{"formula": "Ta3Nb", "sg": "Fm-3m", "case": "(331) surface", "xc": "r2SCAN+rVV10", "work function φ [eV]": 4.38}
{"formula": "PbLa2TeO8", "sg": "P-1", "xc": "r2SCAN meta-GGA", "atomic volume [Å³/atom]": 14.4}